PBE0@PBE predicts that Bi3AsO7 in P-1 (+1% biaxial strain in the (001) plane) has a computed band gap of 3.95 eV.
DFT (PBE) gives LiNiAl2 in Fm-3m a density of states within about 0.2 eV of the Fermi level of 0.250 states/eV per atom and a mean Fermi velocity of 9.324 10⁵ m/s.